substrate-free HfO2 film with a thickness of 6 cation layers, cut parallel to the (010) plane of the polar Pca21 crystal, polar axis c, 2×1 cell, bare, doped with 2 Gd for Hf and 1 O vacancy per 53 Å² cell, dopants in the outermost cation layer at the face with the higher vacuum level before doping | one-shot HSE06 on r2SCAN+rVV10 orbitals and geometries (remark: the same calculation in r2SCAN+rVV10 missed its lab check; includes the doped film's leaving its phase with the dopants in the middle) | dopant segregation energy relative to the middle of the slab (negative = favorable): 0.283 eV per Gd